Calculated properties

[HSEsol] Bi1 Lu1 Sb1 Sc1, (11-20)-oriented slab, approximately 9 Å thick (remark: doubtful: this k-mesh is coarse for a metal): vacuum work function = 4.03 eV